First-principles data

compound, symmetry, functional, result
hexagonal PtPb, -, r2SCAN meta-GGA, mass per unit volume 14.95 g/cm3; energy above the lowest-energy combination of other phases -58 meV atom⁻¹; E_coh 4.53 eV atom⁻¹; total density of states (TDOS) at EF 0.47 per eV per atom
SrBe2Si2O7, No. 31, r2SCAN meta-GGA, mass per unit volume 3.56 g/cm3; energy above the lowest-energy combination of other phases -8 meV atom⁻¹; E_coh 6.35 eV atom⁻¹
Sr10Mg5W3Mo2O30, I4/m, r2SCAN meta-GGA, mass per unit volume 5.98 g/cm3; energy above the lowest-energy combination of other phases 0 meV atom⁻¹; E_coh 5.91 eV atom⁻¹
Gd2Po2O7, No. 227, r2SCAN meta-GGA, mass per unit volume 8.58 g/cm3; energy above the lowest-energy combination of other phases 62 meV atom⁻¹; E_coh 5.17 eV atom⁻¹
SiPF7, No. 198, r2SCAN meta-GGA, mass per unit volume 2.23 g/cm3; energy above the lowest-energy combination of other phases 17 meV atom⁻¹; E_coh 4.56 eV atom⁻¹
GeWO4, No. 65, r2SCAN+U, mass per unit volume 8.51 g/cm3; energy above the lowest-energy combination of other phases 15 meV atom⁻¹
Ag2HgGeSe3S, No. 8, r2SCAN+rVV10, mass per unit volume 6.31 g/cm3; energy above the lowest-energy combination of other phases 24 meV atom⁻¹; E_coh 3.02 eV atom⁻¹
Hf5Al6C9, No. 164, r2SCAN meta-GGA, mass per unit volume 8.17 g/cm3; energy above the lowest-energy combination of other phases 20 meV atom⁻¹; E_coh 6.75 eV atom⁻¹; total density of states (TDOS) at EF 0.08 per eV per atom